First-principles data

| Compound | Space group | System | measured | Functional | Specific surface energy [J/m^2] |
|---|---|---|---|---|---|
| stishovite (SiO2) | P42/mnm | (310) surface | SiO2 (phase not stated): mean surface energy = 0.287 J/m² | DFT (r2SCAN) | 1.66 |
| La₂ZrO₅ (lanthanum zirconium oxide) | Pnma, No. 62 | (216)-oriented surface | - | DFT (r2SCAN) | 0.96 |
| Cu2ZnGeTe4 | I-4 | (102) surface | - | r²SCAN+rVV10 | 0.55 |
| (100) double perovskite Ba₂YSbO₆ surface | - | - | - | DFT (r2SCAN) | 1.17 |